Computed values

Calculations on YLaSiGeO7 in P1 with MACE-MPA-0 (machine-learned potential) yield an atomic volume of 14.6 Å³ per atom.
Calculations on WP in P6₃mc with DFT-PBE yield a ΔHf of 0.12 eV/atom.